Calculated properties

silicon carbide (F-43m), relaxed [100] tensile loading at a fixed hydrostatic pressure of 8 GPa, with the pressurized crystal as the stress and strain reference
functional: r²SCAN
d(Si–C) of the most stretched bond at tensile strain ε = 12.5%: 1.918 Å
d(Si–C) of the most stretched bond at tensile strain ε = 15%: 1.933 Å
d(Si–C) of the most stretched bond at tensile strain ε = 17.5%: 1.948 Å
d(Si–C) of the most stretched bond at tensile strain ε = 20%: 1.965 Å
d(Si–C) of the most stretched bond at tensile strain ε = 22.5%: 1.981 Å
d(Si–C) of the most stretched bond at tensile strain ε = 25%: 2.000 Å